First-principles data

Task: estimate the DFT-HSE06 result for CGaV2 (space group P6_3/mmc, No. 194) (+1.2% axial strain in the [11-20] direction) (remark: without LO-TO splitting).
Answer: top zone-centre optical mode 717 cm-1